Simulation summary

Compound & Symmetry & Functional & Density of states within about 0.2 eV of the Fermi energy [states/eV per atom] & Shear modulus (VRH average) [GPa] & Aggregate Young's modulus Y (VRH) [GPa] & C11 [GPa] & C12 [GPa] & C13 [GPa] \\
\hline
HfNi$_{2}$Si$_{2}$ & No. 139 & DFT-PBEsol & 0.522 & 83.47 & 218.4 & 269.0 & 128.4 & 156.8 \\